First-principles data

We ran DFT-PBEsol on monoclinic (P21/c) ZrO2 with Y on 6.25% of the cation sites and V on 6.25% of the cation sites (stress-free, one quasi-random Zr28Y2V2O64 cell) (remark: not checked against measurements) and found that its energy relative to the polar Pca21 phase is -40.2 meV per formula unit.

We ran DFT (LDA) on yttrium and gadolinium co-doped monoclinic ZrO₂ (P21/c) on 3.12% and 3.12% of cation sites respectively, with 1.56% of O sites vacant for charge compensation (zero stress, one Zr₃₀YGdO₆₃ special quasirandom structure (SQS)) (remark: not checked against measurements) and found that its energy relative to the polar Pca21 phase is -26.8 meV per formula unit.